DFT results

compound	space group	case	theory	result
ZrAg₂Ca₂Se₄S	Cm, monoclinic	on the lattice of Sr2Ag2ZrSe4S	BLYP	theoretical minimum direct band gap 0.764 eV
RaSnCl6	R-3	-	DFT-HSE06	theoretical minimum direct band gap 4.159 eV; shear modulus (VRH average) 7.50 GPa; E_Hill 19.53 GPa; single-crystal elastic constant C11 17.15 GPa; single-crystal elastic constant C12 9.70 GPa; single-crystal elastic constant C13 15.90 GPa
Si₂H₂Cl₄	P2₁/c, monoclinic	+0.5% uniaxial strain along [001]	RS-DDH	theoretical minimum direct band gap 7.464 eV
Zn₈S₅Se₂Te	P3m1, trigonal	+1.5% biaxial strain in the (0001) plane	DFT-r2SCAN	theoretical minimum direct band gap 0.743 eV
C4H8N2O2Se	P-1	+1% biaxial strain in the (010) plane, other dimensions held	DD-r2SCANH	theoretical minimum direct band gap 5.070 eV
V2S5	Pmmn	-	HISS	theoretical minimum direct band gap 1.894 eV; hole conductivity effective mass (directional harmonic mean) 0.927 m_0
Ge₃Si₃N₈	R3, rhombohedral	-3% uniaxial strain along [0001]	GW (G0W0@r2SCAN)	theoretical minimum direct band gap 5.193 eV
C₇H₅NO₅	P1̄, triclinic	-0.75% biaxial strain in the (001) plane	r2SCANh	theoretical minimum direct band gap 3.437 eV
Sn₂Te₃	P1, triclinic	+1% biaxial strain in the (001) plane	DFT-r2SCAN	theoretical minimum direct band gap 0.797 eV
CaSrRb₂AsP	Pm, monoclinic	+1.5% uniaxial strain along [100]	AM05	theoretical minimum direct band gap 1.228 eV
SnPb₂Mg₂Se₅	I4/mmm, tetragonal	at 4 GPa	DFT-HSE06	theoretical minimum direct band gap 0.320 eV
Fr3KBr4	Cmmm	+1.5% uniaxial strain along [010]	DFT-PBEsol	theoretical minimum direct band gap 3.792 eV